DFT (r2SCAN) gives a (110)-oriented surface of monoclinic N6 Si2 Sr5 (C2/c) a specific surface energy of 0.95 J/m^2.

DFT-PBEsol predicts that a (201)-oriented surface of orthorhombic Ge2 Ir1 La3 (Pnma) has an E<sub>vac</sub> − E<sub>F</sub> of 3.26 eV.

DFT (r2SCAN) predicts that ScRh4Si2 (P42/mnm) has a volume per atom of 14.8 Å³ per atom.

a fit to the RPA's screening (on r²SCAN's bands) predicts that Ba6Sc2Ga4O15 (Cc) has a range-separation parameter μ of 1.37 Å⁻¹.

DFT (r2SCAN) predicts that interstitial Ag (Ag<sub>i</sub>) in orthorhombic Mg1 Pt5 (Cmmm) has a change in total cell magnetisation on addition of one silver atom of 0.00 μ_B.

hybrid DFT (HSE06) predicts that orthorhombic O7 Sr2 Ta2 (Cmcm) has a calculated energy band gap of 4.43 eV. In experiments on O7 Sr2 Ta2 (Cmcm), the band gap is 4.55 eV (powder).

r²SCAN+rVV10 predicts that tetragonal Cu5 S4 (I-42m) has a calculated energy band gap of 0.00 eV.

hybrid DFT (HSE06) gives orthorhombic Nb2 Pd3 Se8 (Pbam) a calculated smallest direct band-gap energy E<sub>g</sub>,dir of 0.99 eV and a calculated band gap with SOC of 0.88 eV.

hybrid DFT (HSE06) gives orthorhombic Ca1 O3 Zr1 (Cmcm) a calculated smallest direct band-gap energy E<sub>g</sub>,dir of 5.21 eV.

r²SCAN+rVV10 gives rhombohedral Al1 Bi1 Cd1 Te1 (R3m) a formation energy of -0.25 eV per atom.

DD-r²SCANH with spin-orbit coupling gives BaSn3O4 (P-62c) a DD-r2SCANH minimum direct gap minus fundamental gap of 0.00 eV.

DFT (r2SCAN) gives orthorhombic Al1 Ba1 Pt2 (Pmmn) a ρ of 9.68 g/cm^3, an energy relative to competing phases of 17 meV/atom, an energy of cohesion of 5.23 eV per atom and an electronic DOS g(E<sub>F</sub>) of 0.36 per eV per atom.

r²SCAN+rVV10 gives hexagonal As1 Ta3 Te3 (P6<sub>3</sub>/m) a ρ of 10.09 g/cm^3, an energy relative to competing phases of 25 meV/atom, an energy of cohesion of 5.55 eV per atom and an electronic DOS g(E<sub>F</sub>) of 0.23 per eV per atom.

DFT (r2SCAN) predicts that monoclinic Cu2 Ga1 S3 (Cc) has a net spin moment of 0.00 μB/atom.

DFT (r2SCAN) predicts that interstitial Be (Be<sub>i</sub>) in cubic N1 Ta3 Zr3 (Fd-3m) has a binding energy of an extra beryllium atom to the host lattice of -1.68 eV, a partial atomic volume of a single added Be atom of 9.0 Å3 and a change in total cell magnetisation on addition of one beryllium atom of 0.00 μ_B.

rev-vdW-DF2 gives a (11-1)-oriented surface of monoclinic Sc1 Se4 Te1 (C2/m) an E<sub>vac</sub> − E<sub>F</sub> of 5.53 eV.

HSEsol predicts that triclinic O48 Sc7 Ta1 W12 (P1) has a volume per atom of 18.2 Å³ per atom.

r²SCAN+rVV10 predicts that a (110)-oriented surface of orthorhombic Ag2 Se1 Si1 Te2 (Imm2) has a specific surface energy of 0.29 J/m^2.

DFT (r2SCAN) predicts that orthorhombic Ga2 O5 Pb1 (Cmcm) has a ρ of 7.10 g/cm^3, an energy relative to competing phases of 92 meV/atom and an energy of cohesion of 4.41 eV per atom.

band alignment in G0W0 (on r²SCAN's bands) predicts that a (001)-oriented surface of tetragonal Bi2 O2 Se1 (I4/mmm) (remark: about 1.2 eV less on a face of like energy) has an ionization energy (G0W0) of 6.24 eV, an E<sub>vac</sub> − E<sub>CBM</sub> (G_0W_0) of 4.99 eV and a hole barrier height Φ<sub>h</sub> from CdTe (G0W0, most stable facet) of -0.05 eV. Experiment gives Bi2 O2 Se1 (I4/mmm) an ionisation energy of 5.1 eV (n-type, valence band level).

r²SCAN+rVV10 gives a (0001)-oriented surface of rhombohedral O3 Sn2 (R-3) a semilocal EA of 2.66 eV and a semilocal IP of 5.35 eV.

DFT (r2SCAN) gives CoRu6In (P4/mmm) a shear modulus of elasticity of 110 GPa and a Young's modulus of 286 GPa.

DFT (r2SCAN) gives the (10-11) surface of Ga2Ti5N3 (R-3m) a specific surface energy of 1.96 J/m^2.

DFT (r2SCAN) gives tetragonal Li1 Mg2 (I4/mmm) (remark: −1.94 eV and −2.05 eV on other faces) a DFT-r2SCAN OH adsorption energy of -1.69 eV.

RPBE predicts that a (110)-oriented surface of cubic Ni2 Si1 Ti1 (Fm-3m) (remark: on (110), O next to Ti, H to Ni and Ti) has a RPBE energy barrier for H<sub>2</sub>O dissociation from the molecularly adsorbed state of 0.37 eV, an E<sub>TS</sub> for H<sub>2</sub>O dissociation in RPBE of -0.334 eV and a RPBE dissociative adsorption energy of H<sub>2</sub>O (adjacent fragments) of -1.83 eV.

DFT (LDA) gives hexagonal Al1 C3 Zr4 (P6<sub>3</sub>/mmc) a formation energy of -0.83 eV per atom.

r²SCAN+rVV10 predicts that ZnAlSbTe (R3m) has a ρ of 4.95 g/cm^3, an energy relative to competing phases of 9 meV/atom and an energy of cohesion of 3.06 eV per atom.

DFT-PBEsol gives trigonal Al4 Ga2 O9 (P-3c1) a volume per atom of 8.9 Å³ per atom.

DFT (r2SCAN) predicts that a (10-10)-oriented surface of hexagonal Fe3 Hf2 Si1 (P6<sub>3</sub>/mmc) has an E<sub>vac</sub> − E<sub>F</sub> of 4.05 eV.

r²SCAN+rVV10 gives orthorhombic Cs1 Cu1 Hf1 Se3 (Cmcm) a volume per atom of 26.0 Å³ per atom.

DFT (r2SCAN) predicts that tetragonal O7 Sr3 Zr2 (I4/mmm) (remark: no self-trapped carrier was found) has a self-trapping energy E<sub>ST</sub> for electrons of 0.00 eV.

a fit to the RPA's screening (on r²SCAN's bands) predicts that orthorhombic In1 S6 Sm3 (Pnnm) has a range-separation parameter μ of 1.29 Å⁻¹.